DFT results

* Sr2TiSnO6(100) surface (space group No. 87), thickness t = 8.4 Å: GGA-PBEsol calculated E_g^dir 2.468 eV
* HfTi3 (space group P63/mmc), (0001) surface, 7.0 Å film: r²SCAN N(E) within ~0.2 eV of E_F 1.850 states/eV per atom
* Cr4GaAlC2 (space group P-6m2), Cd substituting for Al, 1 in 4: GGA-PBEsol substitution energy 1.14 eV
* Zr3Si3N8 (space group No. 146): PET-OMAD-S (machine-learned potential) compression modulus 160 GPa
* CaNi2Si2(100) surface (space group No. 139), thickness t = 6.0 Å: DFT-LDA N(E) within ~0.2 eV of E_F 0.534 states/eV per atom
* alpha-zirconium: GGA-PBEsol N(E) within ~0.4 eV of E_F 1.183 states/eV per atom
* IrPdSi2 (space group Pmn21), (100) surface, 5.3 Å film: r²SCAN workfunction 4.86 eV
* Sn3Si2GeO12 (space group No. 3): rigid-ion Morse (force field) average volume per atom 15.2 Å3/atom
* GeSi5N8 (space group No. 6), C_N (site 3 of 8), 1 out of 16: HSE06@PBE (remark: doubtful) M_tot per cell 1 μB
* CoAlO3 (space group R-3), (10-11) surface, 7.9 Å film: PET-OMAD-S (machine-learned potential) surface formation energy 2.60 J/m²
* HfSnO4 (space group Cmmm): PW91 (remark: doubtful: it includes the strain energy of another functional's geometry) formation enthalpy -2.52 eV atom⁻¹
* Janus SnSSe (space group No. 156): PBE+D3(BJ) average volume per atom 24.1 Å3/atom
* alpha-Sn (space group Fd-3m), (111) surface, 7.6 Å film, hydrogen-capped: r²SCAN conduction band minimum below the vacuum level 4.31 eV
* 1T-hafnium diselenide (space group No. 164), 2D sheet, 1-layer slab: PBE+D3(BJ) conduction band minimum below the vacuum level 4.95 eV
* monoclinic GaAlO3 (space group C2/m), (100) surface, 11.7 Å film: GGA-PBE ionization potential 6.77 eV
* NiCu6, slab cut parallel to the (001) plane, ~8 Å slab cut parallel to {311} of the cubic parent structure, with Au occupying the outermost Cu sites: optB86b-vdW N(E) within ~0.2 eV of E_F 0.387 states/eV per atom